HSE06 gives Cs1 Lu1 Te2(11-20) surface in R-3m, no. 166 (4.4 Å thick film) a calculated electronic band gap of 2.97 eV.

SCAN+rVV10 predicts that the (001) surface of Ag4Cu3 in C2/m (22.6 Å film) has a calculated electronic band gap of 0.00 eV.

HSE06 predicts that a (001) thin film of Al2 Co1 Hf1 (approximately 13 Å thick, indexed in the ordered unit cell, with In on the outermost Al sites) has a calculated electronic band gap of 0.00 eV.

HSEsol predicts that Hg1 Mn1 Te2(11-20) surface in R-3m, no. 166 (7.6 Å thick film) has a calculated electronic band gap of 0.00 eV.

HSE06 predicts that ordered YGa<sub>1.5</sub>Al<sub>1.5</sub>(0001) surface in R-3m, no. 166 (9.3 Å thick film) has a calculated electronic band gap of 0.00 eV.

HSE06 gives the (110) surface of Fe3Co2 in P4/mmm (5.9 Å film) a calculated electronic band gap of 0.00 eV.

optB88-vdW gives Ir1 Mn1 Si2 in C2/m, no. 12 a calculated electronic band gap of 0.00 eV.

HSE06 gives the (001) surface of Ta3Zn2N in P4132 (5.2 Å film) (remark: doubtful: the gap is so narrow that the bands may be crossed or inverted) a calculated electronic band gap of 0.12 eV.

HSE06 gives Ca3 Cr1 N3(001) surface in Cmcm, no. 63 (7.5 Å thick film) a calculated electronic band gap of 1.23 eV.

PBEsol gives Ga1 Pt4 Zn3 in Fmmm, no. 69 a calculated electronic band gap of 0.00 eV.

HISS+SOC gives Al1 Ni1 W1(010) surface in Cmmm, no. 65 (14.7 Å thick film) a calculated electronic band gap of 0.00 eV.

In the lab, Cu1 O2 Sr1 (phase not stated) shows an optical gap of 1.8 eV. PBEsol predicts that Cu1 O2 Sr1 in Cmmm, no. 65 has a calculated electronic band gap of 0.00 eV.